{"compound": "MgK2GeSe2S2", "space_group": "C2", "method": "PET-MAD-S 1.6 (machine-learned potential)", "G_Hill [GPa]": 15.36, "polycrystalline Young's modulus (Hill) [GPa]": 38.48, "highest zone-center phonon frequency of the computed cell [cm-1]": 373.5, "ΔE_mix vs. I-42m K2MgGeSe4 and I-42m K2MgGeS4 [meV/atom]": 4.842, "Poisson's ratio (Voigt–Reuss–Hill average)": 0.252, "longitudinal sound speed in the polycrystalline material [km/s]": 3.794}
{"compound": "HgCd2STe2", "space_group": "P3m1", "method": "PBEsol", "G_Hill [GPa]": 14.08, "polycrystalline Young's modulus (Hill) [GPa]": 38.28, "stiffness matrix element C11 [GPa]": 67.89, "stiffness matrix element C12 [GPa]": 36.00, "stiffness matrix element C13 [GPa]": 31.76, "stiffness matrix element C33 [GPa]": 75.15}
{"compound": "PbSiS4", "space_group": "I-4", "method": "PET-OMat-S (machine-learned potential)", "G_Hill [GPa]": 7.51, "polycrystalline Young's modulus (Hill) [GPa]": 18.64, "stiffness matrix element C11 [GPa]": 23.13, "stiffness matrix element C12 [GPa]": -0.35, "stiffness matrix element C13 [GPa]": 12.02, "stiffness matrix element C33 [GPa]": 20.78}
{"compound": "In2AgPS2", "space_group": "I-4m2", "method": "PBEsol", "G_Hill [GPa]": 20.12, "polycrystalline Young's modulus (Hill) [GPa]": 54.60, "stiffness matrix element C11 [GPa]": 100.2, "stiffness matrix element C12 [GPa]": 37.24, "stiffness matrix element C13 [GPa]": 54.58, "stiffness matrix element C33 [GPa]": 79.36}
{"compound": "Ga4HgZnAg2La2", "space_group": "C222", "method": "MACE-MPA-0 (machine-learned potential)", "G_Hill [GPa]": 32.08, "polycrystalline Young's modulus (Hill) [GPa]": 83.67, "highest zone-center phonon frequency of the computed cell [cm-1]": 213.6, "ΔE_mix vs. I-4m2 LaAgZnGa2 and I-4m2 LaAgHgGa2 [meV/atom]": -1.566, "Poisson's ratio (Voigt–Reuss–Hill average)": 0.304, "longitudinal sound speed in the polycrystalline material [km/s]": 3.776}
{"compound": "Ca3Sc4O9 (calcium scandium oxide)", "space_group": "R3", "method": "PBEsol", "G_Hill [GPa]": 60.98, "polycrystalline Young's modulus (Hill) [GPa]": 160.1, "stiffness matrix element C11 [GPa]": 251.8, "stiffness matrix element C12 [GPa]": 111.7, "stiffness matrix element C13 [GPa]": 67.52}
{"compound": "ordered GaP0.4As0.6", "space_group": "C2", "method": "GFN1-xTB (tight binding)", "G_Hill [GPa]": 32.71, "polycrystalline Young's modulus (Hill) [GPa]": 83.31, "Poisson's ratio (Voigt–Reuss–Hill average)": 0.274, "theoretical Vickers hardness (Hv, empirical model) [GPa]": 4.939, "longitudinal sound speed in the polycrystalline material [km/s]": 4.818, "S-wave velocity of the polycrystalline material [km/s]": 2.690}
{"compound": "intermetallic Ti3Ru2Zn", "space_group": "P4/mmm", "method": "PBEsol", "G_Hill [GPa]": 92.46, "polycrystalline Young's modulus (Hill) [GPa]": 238.0, "stiffness matrix element C11 [GPa]": 343.2, "stiffness matrix element C12 [GPa]": 114.6, "stiffness matrix element C13 [GPa]": 133.3, "stiffness matrix element C33 [GPa]": 245.0}
{"compound": "Zr2HfCN2", "space_group": "Immm", "method": "PET-OMat-S (machine-learned potential)", "G_Hill [GPa]": 149.3, "polycrystalline Young's modulus (Hill) [GPa]": 369.4, "Poisson's ratio (Voigt–Reuss–Hill average)": 0.237, "longitudinal sound speed in the polycrystalline material [km/s]": 6.927, "S-wave velocity of the polycrystalline material [km/s]": 4.067, "Debye temperature ΘD from the average sound velocity [K]": 581.6}
{"compound": "Ba2PdH4 (barium palladium hydride)", "space_group": "I4/mmm", "method": "PBEsol", "G_Hill [GPa]": 12.60, "polycrystalline Young's modulus (Hill) [GPa]": 33.69, "stiffness matrix element C11 [GPa]": 68.42, "stiffness matrix element C12 [GPa]": 19.35, "stiffness matrix element C13 [GPa]": 20.89}
{"compound": "GaNaSbH", "space_group": "P3m1", "method": "SevenNet-l3i5+D3(BJ) (machine-learned potential)", "G_Hill [GPa]": 11.95, "polycrystalline Young's modulus (Hill) [GPa]": 31.60, "stiffness matrix element C11 [GPa]": 54.17, "stiffness matrix element C12 [GPa]": 30.16, "stiffness matrix element C13 [GPa]": 18.94, "stiffness matrix element C33 [GPa]": 34.34}
{"compound": "cubic GaP", "method": "r2SCAN", "G_Hill [GPa]": 58.26, "polycrystalline Young's modulus (Hill) [GPa]": 143.3, "stiffness matrix element C11 [GPa]": 141.9, "stiffness matrix element C12 [GPa]": 61.83, "stiffness matrix element C44 [GPa]": 74.88, "experiment": "shear modulus 56.5 GPa, Young's modulus 140 GPa, C11 140.5 GPa (298 K), C12 62.5 GPa (cubic, single crystal), C44 70.47 GPa (single crystal, 300 K)"}
{"compound": "intermetallic AgCu4Al3", "space_group": "P3m1", "method": "MACE-MPA-0 (machine-learned potential)", "G_Hill [GPa]": 32.88, "polycrystalline Young's modulus (Hill) [GPa]": 89.24, "stiffness matrix element C11 [GPa]": 151.0, "stiffness matrix element C12 [GPa]": 86.63, "stiffness matrix element C13 [GPa]": 74.64, "stiffness matrix element C33 [GPa]": 164.0}
{"compound": "intermetallic RuGa2", "space_group": "I4/mmm", "method": "r2SCAN", "G_Hill [GPa]": 106.2, "polycrystalline Young's modulus (Hill) [GPa]": 266.5, "stiffness matrix element C11 [GPa]": 273.4, "stiffness matrix element C12 [GPa]": 141.5, "stiffness matrix element C13 [GPa]": 122.4, "stiffness matrix element C33 [GPa]": 312.7}
{"compound": "RuCuAl2", "space_group": "Fm-3m", "method": "PET-OMat-S (machine-learned potential)", "G_Hill [GPa]": 47.98, "polycrystalline Young's modulus (Hill) [GPa]": 130.8, "stiffness matrix element C11 [GPa]": 177.8, "stiffness matrix element C12 [GPa]": 149.1, "stiffness matrix element C44 [GPa]": 101.0, "Poisson's ratio (Voigt–Reuss–Hill average)": 0.363}
{"compound": "intermetallic W3Cu", "space_group": "Pm-3n", "method": "PET-OMAD-S (machine-learned potential)", "G_Hill [GPa]": 93.86, "polycrystalline Young's modulus (Hill) [GPa]": 251.1, "stiffness matrix element C11 [GPa]": 483.4, "stiffness matrix element C12 [GPa]": 145.3, "stiffness matrix element C44 [GPa]": 61.92, "Poisson's ratio (Voigt–Reuss–Hill average)": 0.338}
{"compound": "In4Ga3As7 (indium gallium arsenide)", "space_group": "R3m", "method": "PBEsol", "G_Hill [GPa]": 30.65, "polycrystalline Young's modulus (Hill) [GPa]": 78.50, "stiffness matrix element C11 [GPa]": 104.1, "stiffness matrix element C12 [GPa]": 38.66, "stiffness matrix element C13 [GPa]": 33.45, "stiffness matrix element C33 [GPa]": 117.9}
{"compound": "MgRh2CuB (magnesium rhodium copper boride)", "space_group": "P4/mmm", "method": "PBEsol", "G_Hill [GPa]": 78.61, "polycrystalline Young's modulus (Hill) [GPa]": 205.3, "stiffness matrix element C11 [GPa]": 384.2, "stiffness matrix element C12 [GPa]": 112.0, "stiffness matrix element C13 [GPa]": 73.90, "stiffness matrix element C33 [GPa]": 310.6}
{"compound": "intermetallic Cs4BeBi2", "space_group": "R-3m", "method": "PET-OMat-S+D3(BJ) (machine-learned potential)", "G_Hill [GPa]": 5.16, "polycrystalline Young's modulus (Hill) [GPa]": 13.20, "stiffness matrix element C11 [GPa]": 17.15, "stiffness matrix element C12 [GPa]": 6.67, "stiffness matrix element C13 [GPa]": 3.82, "stiffness matrix element C33 [GPa]": 27.55}
{"compound": "KCsMg2As2 (potassium cesium magnesium arsenide)", "space_group": "P4mm", "method": "PET-OMAD-S (machine-learned potential)", "G_Hill [GPa]": 14.61, "polycrystalline Young's modulus (Hill) [GPa]": 35.59, "stiffness matrix element C11 [GPa]": 57.49, "stiffness matrix element C12 [GPa]": 6.66, "stiffness matrix element C13 [GPa]": 11.82, "stiffness matrix element C33 [GPa]": 25.04}
{"compound": "TlAgGeSe4", "space_group": "I-4", "method": "PBEsol", "G_Hill [GPa]": 16.95, "polycrystalline Young's modulus (Hill) [GPa]": 43.48, "stiffness matrix element C11 [GPa]": 49.28, "stiffness matrix element C12 [GPa]": 30.01, "stiffness matrix element C13 [GPa]": 24.74, "stiffness matrix element C33 [GPa]": 44.03}
{"compound": "Ba2SrZr3O9 (barium strontium zirconium oxide)", "space_group": "P3m1", "method": "rigid-ion Morse (force field)", "remark": "doubtful", "G_Hill [GPa]": 102.6, "polycrystalline Young's modulus (Hill) [GPa]": 258.7, "stiffness matrix element C11 [GPa]": 310.6, "stiffness matrix element C12 [GPa]": 103.9, "stiffness matrix element C13 [GPa]": 127.7, "stiffness matrix element C33 [GPa]": 285.2}
{"compound": "laurite (RuS2)", "system": "3 GPa", "method": "r2SCAN", "G_Hill [GPa]": 136.5, "polycrystalline Young's modulus (Hill) [GPa]": 332.9, "stiffness matrix element C11 [GPa]": 455.7, "stiffness matrix element C12 [GPa]": 68.64, "stiffness matrix element C44 [GPa]": 107.7}
{"compound": "Cd3GeN", "space_group": "Pm-3m", "method": "PET-MAD-S 1.6 (machine-learned potential)", "G_Hill [GPa]": 15.60, "polycrystalline Young's modulus (Hill) [GPa]": 44.03, "stiffness matrix element C11 [GPa]": 102.7, "stiffness matrix element C12 [GPa]": 73.17, "stiffness matrix element C44 [GPa]": 16.17, "Poisson's ratio (Voigt–Reuss–Hill average)": 0.412}
{"compound": "BaMg2Au2", "space_group": "I4/mmm", "method": "PET-OMat-S (machine-learned potential)", "G_Hill [GPa]": 16.21, "polycrystalline Young's modulus (Hill) [GPa]": 43.22, "stiffness matrix element C11 [GPa]": 58.74, "stiffness matrix element C12 [GPa]": 35.36, "stiffness matrix element C13 [GPa]": 34.93, "stiffness matrix element C33 [GPa]": 60.88}
{"compound": "Cu2C4N2H4IBr", "space_group": "P1", "method": "rVV10", "G_Hill [GPa]": 6.12, "polycrystalline Young's modulus (Hill) [GPa]": 16.53, "highest zone-center phonon frequency of the computed cell [cm-1]": 3101, "ΔE_mix vs. P-1 CuC2NH2Br and P-1 CuC2NH2I [meV/atom]": 2.977, "Poisson's ratio (Voigt–Reuss–Hill average)": 0.350}
{"compound": "intermetallic Zr3Ag3Cu2", "space_group": "P-62m", "method": "EAM (force field)", "remark": "doubtful: it relaxed to a cell whose proportions differ from the given one's by over 8%", "G_Hill [GPa]": 32.97, "polycrystalline Young's modulus (Hill) [GPa]": 90.76, "stiffness matrix element C11 [GPa]": 149.5, "stiffness matrix element C12 [GPa]": 101.6, "stiffness matrix element C13 [GPa]": 109.7, "stiffness matrix element C33 [GPa]": 164.6}
{"compound": "MgAs2 (magnesium arsenide)", "space_group": "I4122", "method": "PBEsol", "G_Hill [GPa]": 16.28, "polycrystalline Young's modulus (Hill) [GPa]": 43.15, "stiffness matrix element C11 [GPa]": 46.33, "stiffness matrix element C12 [GPa]": 37.39, "stiffness matrix element C13 [GPa]": 31.42, "stiffness matrix element C33 [GPa]": 86.12}
{"compound": "BAl3P3As", "space_group": "Pmm2", "method": "GFN1-xTB (tight binding)", "G_Hill [GPa]": 38.60, "polycrystalline Young's modulus (Hill) [GPa]": 100.4, "Poisson's ratio (Voigt–Reuss–Hill average)": 0.300, "theoretical Vickers hardness (Hv, empirical model) [GPa]": 5.829, "longitudinal sound speed in the polycrystalline material [km/s]": 6.911, "S-wave velocity of the polycrystalline material [km/s]": 3.691}
{"compound": "BaInSb (barium indium antimonide)", "space_group": "P3m1", "method": "PET-MAD-S 1.6 (machine-learned potential)", "G_Hill [GPa]": 15.76, "polycrystalline Young's modulus (Hill) [GPa]": 40.99, "stiffness matrix element C11 [GPa]": 62.94, "stiffness matrix element C12 [GPa]": 20.94, "stiffness matrix element C13 [GPa]": 27.58, "stiffness matrix element C33 [GPa]": 37.28}
{"compound": "TaV3In2C2", "space_group": "P3m1", "method": "PET-MAD-S 1.6 (machine-learned potential)", "G_Hill [GPa]": 87.29, "polycrystalline Young's modulus (Hill) [GPa]": 216.5, "stiffness matrix element C11 [GPa]": 247.3, "stiffness matrix element C12 [GPa]": 82.08, "stiffness matrix element C13 [GPa]": 86.05, "stiffness matrix element C33 [GPa]": 245.6}
{"compound": "ZrRhPdAl", "space_group": "F-43m", "method": "PET-MAD-S 1.6 (machine-learned potential)", "G_Hill [GPa]": 15.60, "polycrystalline Young's modulus (Hill) [GPa]": 45.38, "stiffness matrix element C11 [GPa]": 169.3, "stiffness matrix element C12 [GPa]": 162.3, "stiffness matrix element C44 [GPa]": 37.06, "Poisson's ratio (Voigt–Reuss–Hill average)": 0.454}